{"compound": "CCC adsorbate on NiSi2(111), Si-terminated", "method": "optB88-vdW//rev-vdW-DF2", "remark": "the same calculation in rev-vdW-DF2 missed its lab check", "ΔEf [CH4(g)/H2(g) reference] [eV]": 6.65}